compound; symmetry; system; theory; remark; total magnetic moment per atom [μ_B/atom]; measured
beta-Co; -; -; DFT (LDA); -; 1.52; saturation moment per atom 1.74 μB (fcc, saturation magnetization)
VHfTaSe6; P3m1; -; PBE+D3(BJ); -; 0.12; -
GdPd; Cmcm; -1.5% uniaxial strain along [010]; LAK; -; 3.76; -
Ga2MnPt4Re; #166; at 1.5 GPa; DFT-PBE; doubtful: the cell may not be fully relaxed; 0.71; -